Calculated properties

## ordered Ge₀.₂₅Si₀.₇₅ in P3m1, no. 156, at 2 GPa
revPBE results
calculated direct gap Eg,dir: 0.681 eV

## Ni2PI in Cm
PBE results
mean atomic volume: 18 A^3/atom

## BiSbSe₂Te in R3m, no. 160
PBEsol+D3 results
remark: doubtful: the gap is so narrow that the bands may be inverted
electron effective mass m*: 0.11 mₑ

## Co₃Nb₃Ge₂Si in P-62m, no. 189
PBE results
remark: doubtful: it includes the strain energy of another functional's geometry
formation enthalpy: -0.4 eV/atom